First-principles data

NiPdPt2 (R3m)
functional: r2SCAN meta-GGA
local magnetic moment on Ni: 1.14 μB
local magnetic moment on Pd: 0.30 μB

Zr2V2Ru (I4/mmm)
functional: r2SCAN meta-GGA
V–V nearest-neighbor distance: 2.65 Å
d_NN(Zr–Ru): 2.82 Å

Hf2TiAlN (P4/mmm)
functional: r2SCAN meta-GGA
plasma frequency ω_p: 2.25 eV
RMS Fermi velocity: 3.24 ×10⁵ m/s
product of resistivity and mean free path: 33.1 ×10⁻¹⁶ Ω m²
smallest intraband plasma frequency: 2.08 eV
largest principal value of ω_p: 2.55 eV
ρλ along the most favorable axis: 24.7 ×10⁻¹⁶ Ω m²

YMgAgCd (F-43m)
functional: r2SCAN meta-GGA
Y 4d electron count per atom (filled states): 2.8
band center ε_4d − E_F of occupied Y states: -1.62 eV
Ag 4d electron count per atom (filled states): 9.8
band center ε_4d − E_F of occupied Ag states: -4.96 eV
Cd 4d electron count per atom (filled states): 9.9
band center ε_4d − E_F of occupied Cd states: -9.07 eV